Computed values

| crystal | case | method | average Sn–O bond length [Å] | average Sn–C bond length [Å] | smallest intermolecular O–H separation [Å] | smallest intermolecular C–H separation [Å] | intermolecular d_min(H···H) [Å] | smallest intermolecular Sn–C separation [Å] |
|---|---|---|---|---|---|---|---|---|
| solid Sn(C7H5O2)2(Me)2 (C7H5O2 has SMILES O=c1cccccc1[O-]) | molecular crystal, space group P21/c, Z = 4 in the primitive cell | rev-vdW-DF2 | 2.215 | 2.167 | 2.20 | 2.59 | 2.24 | 4.39 |